Computed values

formula & space group & functional & vib. free energy (50 K) [meV per atom] & vib. free energy (100 K) [meV per atom] & vib. free energy (200 K) [meV per atom] & vib. free energy (298 K) [meV per atom] & vib. free energy (600 K) [meV per atom] & vib. free energy (1000 K) [meV per atom] \\
\hline
AgZnGaS3 & Cm & DFT-r2SCAN & 36 & 32 & 13 & -17 & -148 & -380 \\
SnI2O6F2 & P21 & r²SCAN+rVV10 & 64 & 61 & 50 & 31 & -65 & -247 \\
TlCrMo$_{2}$O$_{8}$ & Pnma & r²SCAN+U & 68 & 65 & 51 & 30 & -70 & -257 \\
CaBi$_{6}$O$_{4}$(PO$_{4}$)$_{4}$ & P-1 & DFT-r2SCAN & 75 & 72 & 61 & 42 & -51 & -227 \\
LaBi$_{3}$S$_{6}$ & P2$_{1}$/m & r²SCAN+rVV10 & 28 & 23 & 0.0 & -33 & -178 & -430 \\
cubic Mg$_{2}$Ge & - & DFT-r2SCAN & 36 & 34 & 19 & -6 & -125 & -343 \\
Li$_{3}$GaSiO$_{5}$ & Pna2$_{1}$ & DFT-r2SCAN & 85 & 84 & 79 & 67 & 0.0 & -143 \\
Mg$_{2}$MoO$_{4}$ & P4$_{1}$22 & r²SCAN+U & 72 & 72 & 66 & 53 & -21 & -173 \\
columbite NiNb$_{2}$O$_{6}$ & - & r²SCAN+U & 71 & 70 & 62 & 48 & -32 & -193 \\
Al2Se3 & P3m1 & r²SCAN+rVV10 & 38 & 34 & 17 & -9 & -133 & -357 \\
Co2P2O7 & P21/c & r²SCAN+U & 90 & 89 & 81 & 67 & -8 & -159 \\
V5Te4 & C2/m & DFT-r2SCAN & 30 & 26 & 7 & -23 & -158 & -396 \\